1. rhombohedral KErS₂ (101̄4)/cubic InP (110) interface: r2SCAN+rVV10 with HSE06 band edges (remark: 4f levels left out) valence band offset ΔE_v (positive if lower in InP) -0.696 eV, conduction band offset ΔE_c (positive if lower in InP) 1.12 eV
2. orthorhombic SnS (100)/rhombohedral Bi₂Se₃ (0001) interface: r2SCAN+rVV10 with HSE06 band edges valence band offset ΔE_v (positive if lower in Bi₂Se₃) 1.00 eV, conduction band offset ΔE_c (positive if lower in Bi₂Se₃) 2.01 eV